First-principles data

HSE06 hybrid DFT predicts that the (010) surface of Ba2SeTe [Pmmn] (13.5 Å film) has a valence band maximum below the vacuum level of 4.6 eV. r2SCAN+rVV10 gives a substitutional cobalt impurity at the iridium site in LiSr3IrO6 (lithium strontium iridium oxide) [No. 167] (1-in-4 replacement) (remark: doubtful: the run may have ended in a false, metastable or unconverged electronic or spin state) a density of states within about 0.4 eV of the Fermi energy of 0.283 states/eV per atom, a near-E_F spin polarization of -94.00 % and a largest atomic spin magnetic moment of 1.165 μ_B.